DFT results

formula; space group; case; functional; remark; substitution energy [eV]
TiMo7N8; P3m1; C substituting for N (site 2 of 4), 1 in 16; PET-MAD-S 1.6 (machine-learned potential); -; 1.0
2H-stannic sulfide; -; Sb_Sn, site fraction 1/9; DFT-PBE; doubtful: it includes the strain energy of another functional's geometry; 1.0
Ti3Pd5; P4/mmm; Au substituting for Pd (next to 5 Pd and 5 Ti), 1 in 20; PW91; doubtful: it includes the strain energy of another functional's geometry; 0.1
cubic FePtNi6; Fm-3m; Cu_Fe, site fraction 1/4; DFT-PBEsol; -; 0.0
monoclinic GaAlN2; Cm; C_N (site 4 of 6), site fraction 1/18; MACE-MPA-0+D3(BJ) (machine-learned potential); -; 3.4
orthorhombic Ga3PAs2; Imm2; Se_P, site fraction 1/5; DFT (LDA); doubtful; 0.6
orthorhombic Pb5SeTe4; Fmmm; Ga_Pb (next to 4 Se and 2 Te), site fraction 1/15; vdW-DF-C09; doubtful: it includes the strain energy of another functional's geometry; 1.0
PtNiCuAl3; R3m; Sn substituting for Al (next to 3 Al, 3 Cu, 3 Ni and 1 Pt), 1 in 12; r2SCAN+SOC; doubtful: it includes the strain energy of another functional's geometry; 0.4
monoclinic WNbSi4; C2/m; Ta_Nb, site fraction 1/6; DFT-r2SCAN; doubtful: it includes the strain energy of another functional's geometry; 0.2
monoclinic HfSi5N8; Pm; Bi_Si (site 5 of 5), site fraction 1/15; PET-OMat-S (machine-learned potential); -; 7.0
ferroelectric lithium metatantalate; R3c; Hg_Li, site fraction 1/8; optB88-vdW; doubtful: it includes the strain energy of another functional's geometry; 5.8
trigonal InGaSc2N4; P3m1; Si_Ga, site fraction 1/4; SCAN; doubtful: it includes the strain energy of another functional's geometry; 0.0
orthorhombic disilicon dinitride oxide (Si2N2O); Cmc21; As_O, site fraction 1/6; DFT-PBE; doubtful: it includes the strain energy of another functional's geometry; 6.6
MgCu2-type CaAl2; -; Cd_Al, site fraction 1/32; DFT-r2SCAN; doubtful; 0.4
trigonal Mo2S3Te; P3m1; As_Te, site fraction 1/4; DFT (LDA); doubtful: it includes the strain energy of another functional's geometry; 0.2
tetragonal MoSiAs; P4/nmm; Al_Si, site fraction 1/8; PET-OMAD-S (machine-learned potential); -; 0.0
orthorhombic aluminum orthoniobate (AlNbO4); Cmmm; As_O (next to 1 Al and 2 Nb), site fraction 1/16; DFT (LDA); -; 8.5
beta-MoSi2; P6222; Nb substituting for Mo, 1 in 9; DFT-PBE; -; -0.2
rhombohedral CdZnTe2; R3m; Ga_Cd, site fraction 1/7; DFT-PBEsol; doubtful: it includes the strain energy of another functional's geometry; 0.7
trigonal GaAl5N6; P3m1; Se_N (site 5 of 6), site fraction 1/24; SevenNet-0 (machine-learned potential); -; 3.6
tetragonal InAlBi2; P-4m2; Ga_Al, site fraction 1/8; DFT-PBE; doubtful: it includes the strain energy of another functional's geometry; -0.1
tetragonal Th2N2Se; I4/mmm; Br_Se, site fraction 1/5; DFT (LDA); doubtful: it includes the strain energy of another functional's geometry; 0.6
germanium(IV) selenide (GeSe2); -; Zr_Ge in a sheet, site fraction 1/12; DFT-PBE; -; -3.0
ScGa2AlO6; R3; Sn substituting for Al, 1 in 4; DFT-PBEsol; -; 5.9